Crystal & System & Theory & Remark & Result \\
\hline
gaseous Mo(C4H6) & name: (butadiene)molybdenum & ωB97M-V//ωB97X-D3(BJ) & a ground state's spin is unsure & Mo 4d AO contribution to the excess-electron MO (optimized anion) 48 %; Mo 5s AO contribution to the excess-electron MO (optimized anion) 20 %; C 2p AO contribution to the excess-electron MO (optimized anion) 18 %; fraction of the excess-electron orbital not spanned by the occupied free-atom shells at the anion equilibrium geometry 11 %; rms radius of the anion orbital holding the extra electron after geometry relaxation 2.1 angstrom \\
gaseous MoOCl2 & name: dichlorooxomolybdenum & ωB97M-V//ωB97X-D3(BJ) & - & Mo 4d AO contribution to the excess-electron MO (optimized anion) 74 %; Mo 5s AO contribution to the excess-electron MO (optimized anion) 20 %; rms radius of the anion orbital holding the extra electron after geometry relaxation 1.5 angstrom \\
gaseous MoF3Cl & name: chlorotrifluoromolybdenum & ωB97M-V//ωB97X-D3(BJ) & - & Mo 4d AO contribution to the excess-electron MO (optimized anion) 75 %; F 2p AO contribution to the excess-electron MO (optimized anion) 20 %; fraction of the excess-electron orbital not spanned by the occupied free-atom shells at the anion equilibrium geometry 4 %; rms radius of the anion orbital holding the extra electron after geometry relaxation 1.2 angstrom \\
gaseous Mo(PF3)3 & name: tris(trifluorophosphine)molybdenum & ωB97M-V//ωB97X-D3(BJ) & - & Mo 4d AO contribution to the excess-electron MO (optimized anion) 46 %; P 3p AO contribution to the excess-electron MO (optimized anion) 20 %; P 3s AO contribution to the excess-electron MO (optimized anion) 10 %; Mo 5s AO contribution to the excess-electron MO (optimized anion) 6 %; F 2p AO contribution to the excess-electron MO (optimized anion) 5 %; fraction of the excess-electron orbital not spanned by the occupied free-atom shells at the anion equilibrium geometry 12 % \\
gaseous MoO2Br & name: bromodioxomolybdenum & ωB97M-V//ωB97X-D3(BJ) & a ground state's spin is unsure & Mo 4d AO contribution to the excess-electron MO (optimized anion) 64 %; O 2p AO contribution to the excess-electron MO (optimized anion) 20 %; Br 4p AO contribution to the excess-electron MO (optimized anion) 10 %; fraction of the excess-electron orbital not spanned by the occupied free-atom shells at the anion equilibrium geometry 6 %; rms radius of the anion orbital holding the extra electron after geometry relaxation 1.6 angstrom \\
gaseous MoCl3(NMe2) & name: trichloro(dimethylamido)molybdenum & ωB97M-V//ωB97X-D3(BJ) & - & Mo 4d AO contribution to the excess-electron MO (optimized anion) 70 %; Cl 3p AO contribution to the excess-electron MO (optimized anion) 25 %; rms radius of the anion orbital holding the extra electron after geometry relaxation 1.7 angstrom \\
gaseous MoCl3(PMe3) & name: trichloro(trimethylphosphine)molybdenum & ωB97M-V//ωB97X-D3(BJ) & - & Mo 4d AO contribution to the excess-electron MO (optimized anion) 70 %; Cl 3p AO contribution to the excess-electron MO (optimized anion) 26 %; rms radius of the anion orbital holding the extra electron after geometry relaxation 1.7 angstrom \\
gaseous Mo(OH)4 & name: tetrahydroxomolybdenum & ωB97M-V//ωB97X-D3(BJ) & a ground state's spin is unsure & Mo 4d AO contribution to the excess-electron MO (optimized anion) 69 %; O 2p AO contribution to the excess-electron MO (optimized anion) 25 %; fraction of the excess-electron orbital not spanned by the occupied free-atom shells at the anion equilibrium geometry 4 %; rms radius of the anion orbital holding the extra electron after geometry relaxation 1.4 angstrom \\